Computed values

## bare Cu(111), surface Cu atom (bonded to 9 Cu, and to 2 C of the adsorbate; 0.2 Å above the adsorbate-free surface's top heavy atom) beside intact adsorbed tricarbonyl(1,3-cyclohexadiene)ruthenium, coverage 1.14 per nm²
RPBE ΔSCF on r2SCAN+rVV10 geometries results
remark: its lab check passed, but had no case like this; partly dissociated, with a bond stretched by over 18%; at best metastable, as a reacted form is lower
Cu 2p3/2 core-level binding energy relative to EF (calibrated against one experimental peak): 932.64 eV
ΔBE(Cu 2p3/2) vs. the substrate peak: -0.17 eV

## clean Cu2O(111) slab, surface Cu atom (bonded to O, and to O of the adsorbate; 0.6 Å below the adsorbate-free surface's top heavy atom) beside intact adsorbed MeOH, adsorbed at a surface density of 0.81 × 10¹⁴ per cm²
r2SCAN ΔSCF on r2SCAN+rVV10 geometries results
remark: its lab check passed, but had no case like this; another termination may be more stable; the surface is metastable, as it has a lower form; includes a rearrangement of the slab; its calibration, in a metal, may not carry over; less sure for a transition metal in a compound
binding energy Eb of the copper 2p3/2 level with respect to the vacuum level of the surface without adsorbates (calibrated to one measured line): 937.69 eV